First-principles data

## amorphous SiO2 film with W(110) top and bottom electrodes and 1.8 × 10¹⁴ cm⁻² of extra oxygen, W atom (bonded to 2 O at 2.10 to 2.18 Å and 8 W at 2.66 to 3.21 Å; bonded to the added O; in the electrode's outer plane) at interstitial O (1.2 Å outside the electrode's outer plane) in a stack
r2SCAN ΔSCF results
remark: atoms' shifts narrowly missed their lab check; one small model of the interface; the stack has a lower, rebuilt form
core-level W 4f binding-energy shift (relative to the same atom without the defect): 0.38 eV

## 2H-WS2 in P63/mmc, N on S's site next to Ta on W's site, 2H polytype, at the measured lattice, charge 0, atom: W with 1 N at 2.00 Å and 5 S at 2.40 to 2.43 Å, 2.0 Å from the defect
HSE06 ΔSCF on r2SCAN geometries results
remark: such values missed their lab check, which had only other elements
core-level W 4f binding-energy shift (relative to the perfect crystal): -0.11 eV

## 2H-tungsten(IV) selenide, Re at the W position next to interstitial H, 2H polytype, at the measured lattice, charge 0, atom: W with 1 H at 1.81 Å and 6 Se at 2.52 to 2.58 Å, 1.8 Å from the defect
r2SCAN ΔSCF results
remark: such values missed their lab check, which had only other elements
core-level W 4f binding-energy shift (relative to the perfect crystal): 0.16 eV
initial-state part of the W 4f shift (relative to the perfect crystal): 0.13 eV
final-state (screening) part of the W 4f shift (relative to the perfect crystal): 0.03 eV

## a-HfO2-coated WS2 monolayer, W atom (bonded to 5 S at 2.37 to 2.41 Å; 2.4 Å from the defect's centre; 3.0 Å into the monolayer WS2 from the other interface) at an S vacancy (charge -1; spin moment 1 μB; 1.5 Å into the monolayer WS2 from the interface) in a stack
r2SCAN ΔSCF on HSE06+D3(BJ) geometries results
remark: atoms' shifts narrowly missed their lab check; one small model of the interface; the mean of any spin-split line
core-level W 4f binding-energy shift (relative to the same atom without the defect): -0.85 eV

## monoclinic hafnium(IV) oxide, C at the O position next to W at the Hf position, charge +2, on the O site with 3 Hf at 2.04 to 2.14 Å, atom: W with 1 C at 1.88 Å and 6 O at 1.99 to 2.14 Å, part of the defect
PBEsol ΔSCF on r2SCAN geometries results
remark: such values missed their lab check, which had only other elements
core-level W 4f binding-energy shift (relative to W on Hf's site at charge +2): -1.86 eV